First-principles data

Task: estimate the RPBE ΔSCF on r2SCAN+rVV10 geometries result for a surface Ru atom (bonded to H and 9 Ru; level with the adsorbate-free surface's top heavy atom; one of 3 alike) beside reacted HCl (split into Cl (on Ru) and H (on Ru)) on Ru(0001) (clean surface) (surface coverage 0.99 nm⁻²) (remark: other products may be lower).
Answer: Ru 3d5/2 XPS peak position on a Fermi-referenced binding-energy scale calibrated with one measured line 279.69 eV and Ru 3d5/2 BE shift from the substrate signal -0.31 eV

Task: estimate the RPBE ΔSCF on r2SCAN+rVV10 geometries result for a surface Ru atom (bonded to H, 6 Al and 4 Ru; level with the adsorbate-free surface's top heavy atom; one of 2 alike) beside intact adsorbed Al(NMe2)3 on bare RuAl(110) surface (surface coverage 1.00 nm⁻²) (remark: its lab check passed, but had no case like this; its calibration, in a metal, may not carry over).
Answer: Ru 3d5/2 XPS peak position on a Fermi-referenced binding-energy scale calibrated with one measured line 278.63 eV